orthorhombic VPtNi (100) in Imm2, 4.0 Å thick layer
functional: DFT-PBEsol
E_vac − E_F: 4.88 eV

monoclinic Al5In3Ga2As10 in Pm
functional: DFT (r2SCAN)
cell volume per atom: 24.4 Å3/atom

orthorhombic TaWMo2P4 in Amm2, V_Mo (q = 0) (site 1 of 2), 24 atoms per supercell
functional: DFT (r2SCAN)
D(E) averaged from about 0.4 eV below to about 0.4 eV above E_F: 0.312 states/eV per atom

orthorhombic lithium chloride (LiCl) in Immm, Cd_Li, +1.5% biaxial strain in the (110) plane, 1/27 doping
functional: DFT (LDA)
net spin magnetisation per cell: 0.966 μ_B
largest local spin magnetic moment μ_spin: 0.329 μ_B

rhombohedral KGdO2 (11-20) in R-3m, 5.2 Å thick layer
functional: DFT-PBEsol
mean nearest-neighbor separation: 2.345 Å
vertical distance between the film's topmost and bottommost nuclei: 3.726 Å
separation of the closest pair of atoms: 2.171 Å

L12-ordered Fe3Pt
functional: DFT-PBEsol
heat of formation: -0.04 eV per atom

corundum-type In2O3 in R-3c
functional: PBE0@PBE
calculated band gap: 3.11 eV
lab value: band gap = 3.0 eV (corundum type, approximate)

Hf4Si3GeO16 in P-43m
functional: DFT-PBEsol
electron effective mass m*: 0.70 m_e